crystal & symmetry & system & theory & remark & result \\
\hline
CH$_3$CH$_2$OH* dissociation to CH$_3$CH$_2$O* and H* on Ir(111) with 1.9 preadsorbed methylcyclopentadienyl groups per nm² & - & 1.61 nm² cell & rev-vdW-DF2 & this method missed its lab check on clean surfaces' barriers & activation barrier from the adsorbed reactant 0.62 eV; reverse activation barrier from the separately adsorbed products 0.51 eV \\
Ti$_3$AlC(001)/m-HfO$_2$(001)/Ti$_3$AlC(001) stack & - & O atom (bonded to 2 Hf at 2.01 to 2.02 Å and 1 Ti at 2.13 Å; 2.9 Å from the defect's centre; 2.1 Å into the monoclinic HfO2(001) from the electrode's outer plane) at interstitial C (0.5 Å outside the electrode's outer plane) in a stack & r²SCAN & one small model of the interface; the stack's own moments are left out & Bader charge of O (ground state) -1.35 e; gain of electrons on the atom with a core hole (in the bands within about 1 eV of the Fermi level) -0.01 \\
RuTi & Pm$\bar{3}$m & zinc diffusion via vacancies, on Ti's site, paired with a vacancy of Ti, rich limits set by the pure elements or spontaneous vacancies, ignoring other compounds & r²SCAN & this method missed its lab check; may not be converged with the cell's size; an upper bound; diffusion in real samples may be far faster & activation energy of diffusion with equilibrium vacancies (Ru-rich) 5.09 eV; activation energy of diffusion with equilibrium vacancies (Ti-rich) 6.79 eV \\
a-In–Ga–Zn–O with cation ratio In:Ga:Zn = 4:1:1 & - & O atom (bonded to 3 In and 2 Zn at 2.05 to 2.61 Å), defect-free, quenched sample 5 & r²SCAN & such values missed their lab check; a learned potential made the glass & quadrupole coupling C_Q of ¹⁷O -1.86 MHz; field-gradient asymmetry η 0.89 \\
baddeleyite-type HfO$_2$ & - & tantalum-sulfur pair (Ta$_{\mathrm{Hf}}$–S$_{\mathrm{O}}$), charge 0, spin 1/2, on the O site with 3 Hf at a mean 2.08 Å, about C1 symmetry, nucleus: Ta with 6 O at 2.08 to 2.21 Å and 1 S at 2.32 Å, part of the defect and with the most spin & DD-PBE0 on HSE06 geometries & transition-metal guests' couplings missed their lab check; the orbital term is left out, and may be large; the isotropic part lacks core polarization & axial ¹⁸¹Ta hyperfine coupling b (A∥ = a + 2b) -57.8 MHz \\
GaAs & - & vacancy-zinc pair (V$_{\mathrm{Ga}}$–Zn$_{\mathrm{Ga}}$), net spin 0 μB at charge -2 and 1 μB at charge -3 & HSE & the same atoms are lower as another defect; the spin is unsure; a lower electronic state was found; the pair isn't bound at some charges; one vibration describes it poorly; such barriers missed their lab check, and real ones can be far lower & classical capture barrier from the configuration-coordinate curves (electron capture at charge -2) 0.03 eV \\
a-In–Ga–Zn–O with cation ratio In:Ga:Zn = 1:2:1 & - & Ga atom (neighbours O at 1.82, 1.87 and 1.89 Å; H at 1.58 Å; nearest metal Zn at 2.86 Å; 1.58 Å from the defect) at an O vacancy with one H 2.0 Å away (charge 0; as H on metal; the missing O was bonded to 2 Ga and 1 Zn; the metals nearest to the vacant site are Ga at 1.6 Å, Zn at 2.1 Å, Ga at 2.3 Å, Ga at 3.1 Å and Zn at 3.1 Å) & LAK on r2SCAN geometries & not checked against measurements; a learned potential made the glass; the isotropic part lacks core polarization; this form is never the stable one in HSE06 & isotropic ⁶⁹Ga hyperfine coupling 59.5 MHz; principal ⁶⁹Ga hyperfine value (smallest in size) 53.2 MHz; principal ⁶⁹Ga hyperfine value (middle in size) 53.6 MHz; principal ⁶⁹Ga hyperfine value (largest in size) 71.8 MHz \\
F-terminated m-ZrO$_2$($\bar{1}$11) (18.0 F nm⁻²) & - & reaction Zr* + 4 F* + 3 Htfac(g) → Zr vacancy + ZrF(tfac)3(g) + 3 HF(g) (tfac = trifluoroacetylacetonate) at a top Zr atom (originally bonded to 6 F; already out on the surface, 6.4 Å from its lattice site), in a rebuilt form of the surface, 1.33 nm² cell & HSE06-D3(BJ)//r2SCAN+rVV10 & r2SCAN+rVV10 missed its lab check on which materials etch; the surface has many rebuilt forms, and lower ones may exist; the surface is metastable, as it has a lower form & overall reaction energy per atom removed 2.21 eV \\
gas-phase oxidative addition of CH$_4$ to the iridium complex Ir(hfac)(CO), yielding IrH(hfac)(CH$_3$)(CO) & - & hfac: hexafluoroacetylacetonate & transition-state theory with Eckart tunneling on ωB97M-V//ωB97X-D3(BJ) & this method missed its lab check on rates; in ωB97M-V at 300 °C it's limited by collisions, so only an upper bound; overstated, as the saddle lies below the reactants; may be far slower at low pressure & log10 of the reaction probability per collision (100 °C, high-pressure limit) 0.0; log10 of the reaction probability per collision (200 °C, high-pressure limit) 0.0; log10 of the reaction probability per collision (300 °C, high-pressure limit) 0.0; log10 of the reaction probability per collision (400 °C, high-pressure limit) 0.0 \\
WSi2 & I4/mmm & Re migration by the vacancy mechanism, on W's site, paired with a vacancy of W & r²SCAN & this method missed its lab check; may not be converged with the cell's size; a structure wasn't relaxed in its final electronic state; an upper bound & activation energy of diffusion at a fixed vacancy concentration 7.00 eV \\
m-ZrO$_2$ & - & yttrium-silicon pair (Y$_{\mathrm{Zr}}$–Si$_{\mathrm{Zr}}$), charge -1, C1 symmetry, local vibrational mode: the 2nd highest of 3 & r²SCAN & - & share of the mode's kinetic energy (on an O 1.64 Å from the defect's Si, the higher in share of 2 such) 0.46; share of the mode's kinetic energy (on the defect's Si) 0.27; share of the mode's kinetic energy (on an O 1.64 Å from the defect's Si, the lower in share of 2 such) 0.19 \\
an As vacancy near the interface of Al2O3 on cation-terminated In0.5Ga0.5As(001) & - & 7.9 Å into the In0.5Ga0.5As from interface 1, the upper cation-terminated (001) face of In0.5Ga0.5As against Al2O3, at a site bonded to 2 Ga + 2 In & HSE & one site in one model; one charge is only metastable; this method missed its lab check & transition level above valence band of In0.5Ga0.5As (+1/0) 0.76 eV; transition level below conduction band of In0.5Ga0.5As (+1/0) -0.24 eV; transition level above valence band of amorphous Al2O3 (+1/0) 3.17 eV; transition level below conduction band of amorphous Al2O3 (+1/0) 2.27 eV \\
clean (111) surface of copper & - & Si atom (in BrH2Si; bonded to 2 H and Br, and to 3 Cu of the surface) of reacted SiH2Br2 (split into BrH2Si (on Cu) and Br (on Cu)), coverage 1.14 per nm² & RPBE ΔSCF on r2SCAN+rVV10 geometries & not checked against measurements; other products may be lower & core-level Si 2p3/2 binding-energy shift (relative to Si bonded to 2 H and 2 Br in gaseous SiH2Br2, after adding the adsorbate-free surface's work function) -3.49 eV \\
zincblende SiC & - & molybdenum-on-silicon substitution (Mo$_{\mathrm{Si}}$), 3C polytype, charge 0, spin 1, about Td symmetry, nucleus: Si with 4 C at 1.88 to 1.89 Å, 5.34 Å from the atom with the most spin, mean of 12 alike & DD-PBE0 on HSE06 geometries & the isotropic part lacks core polarization & isotropic ²⁹Si hyperfine coupling a -0.91 MHz; axial ²⁹Si hyperfine coupling b (A∥ = a + 2b) -0.09 MHz \\
a-InGaO (In:Ga = 1:5) & - & O atom (bonded to 3 Ga; 3.29 Å from the defect) at interstitial H (charge +1; as a hydroxyl; nearest metals Ga at 2.5 Å, Ga at 2.6 Å, In at 2.8 Å, Ga at 2.8 Å and In at 2.9 Å) & LAK on r2SCAN geometries & such values missed their lab check; a learned potential made the glass & quadrupole coupling C_Q of ¹⁷O 5.14 MHz \\
hydroxylated α-cristobalite SiO$_2$(101) (single silanols, 4.9 OH/nm²) & - & reaction O-SiCl3* + N2H4 → O-SiCl2(NHNH2)* + HCl (co-reactant's ligand exchange; following O-H* + SiCl4 → O-SiCl3* + HCl; the grafted Si is bonded to one O of the surface), 1.63 nm² cell & r2SCAN+rVV10 & not checked against measurements & adsorption energy before reaction (negative if bound) -1.01 eV; reaction energy (from the separated reactants to the separated products) 0.01 eV; reaction energy (from the separated reactants to the separated products, at the best site found) -0.19 eV; reaction energy (from the separated reactants to the adsorbed products, before desorption) -0.45 eV; desorption energy of the gaseous product 0.46 eV \\
HfC & Fm$\bar{3}$m & silver diffusion via vacancies, on C's site, paired with a vacancy of C & optB86b-vdW on r2SCAN geometries & not checked against measurements; activation energies built on it missed their lab check & migration barrier (in all three dimensions) 3.79 eV; top of the highest hop in which the guest moves (above the lowest guest-vacancy pair) 2.32 eV \\
the first intermediate in the aqueous cleavage of the Si-N bond of SiF3-N(SiH3)2 (a cluster model of silicon nitride) by F⁻ & - & 1 further explicit water, etchant at 1 mol/L, associative path; at this point: adduct & ωB97M-V/SMD//B3LYP-D4 & - & Si-N Wiberg bond order (bond to the leaving group) 0.73; intrinsic atomic orbital charge on the central Si 2.00 e; intrinsic atomic orbital charge on the leaving N -1.34 e \\
bromellite (BeO) & - & hydrogen interstitial (H$_{\mathrm{i}}$), net spin 0 μB at charge +1 and 1 μB at charge 0, in a metastable form at charge +1 & r2SCAN + one-dimensional multiphonon theory with HSE06 coupling & one charge is never the lowest (negative U); one vibration describes it poorly; from an extrapolated curve; near or past the s-wave limit, so it only shows fast capture; such values missed their lab check badly, and real capture can be far faster & direct multiphonon capture cross-section at 300 K (electron capture at charge +1) 3e-13 cm² \\
ZrSiO$_4$ & I4$_1$/amd & carbon-on-oxygen substitution (C$_{\mathrm{O}}$) & DD-RSH-CAM & - & transition level above valence band (0/-1) 4.51 eV; transition level below conduction band (0/-1) 3.49 eV; transition level above valence band (-1/-2) 5.44 eV; transition level below conduction band (-1/-2) 2.56 eV \\
amorphous In-Ga-Zn oxide (In:Ga:Zn = 1:4:1) & - & O atom (bonded to 1 In, 2 Ga and 1 Zn; 2.93 Å from the defect) at interstitial H (charge +1; as a hydroxyl; nearest metals Ga at 2.5 Å, Ga at 2.6 Å, Ga at 2.6 Å, Ga at 3.1 Å and Ga at 3.2 Å) & HSE06 on r2SCAN geometries & such values missed their lab check; a learned potential made the glass & quadrupole coupling C_Q of ¹⁷O 4.05 MHz \\
a-In–Ga–Zn–O with cation ratio In:Ga:Zn = 2:1:2 & - & O atom (bonded to 2 In and 1 Ga; to 2 In and 2 Ga without the defect; 2.26 Å from the defect) at an O vacancy (charge +2; the missing O was bonded to 1 In, 1 Ga and 2 Zn; nearest metals Ga at 2.1 Å, Zn at 2.4 Å, In at 2.6 Å, Zn at 2.8 Å and In at 3.1 Å) & r²SCAN & such values missed their lab check; a learned potential made the glass; includes a lasting rearrangement of the glass & quadrupole coupling C_Q of ¹⁷O 4.86 MHz; field-gradient asymmetry η 0.54 \\
Ti$_2$CN & I4$_1$/amd & potassium–vacancy pair moving on the titanium sublattice, an ordered alloy & r²SCAN & not checked against measurements; the host rearranges differently round the pair and the lone vacancy & solute-vacancy binding energy (positive if they attract) 0.45 eV \\
AlN & - & sulfur-hafnium pair (S$_{\mathrm{N}}$–Hf$_{\mathrm{Al}}$), charge 0, spin 1, about C3v symmetry, nucleus: Hf with 4 N at 2.10 to 2.45 Å and 1 S at 2.40 Å, part of the defect and with the most spin & PBEsol on HSE06 geometries & hardly checked against measurements for such a metal; the orbital term is left out, and may be large; the isotropic part lacks core polarization & isotropic ¹⁷⁷Hf hyperfine coupling a -20.6 MHz; axial ¹⁷⁷Hf hyperfine coupling b (A∥ = a + 2b) 4.35 MHz \\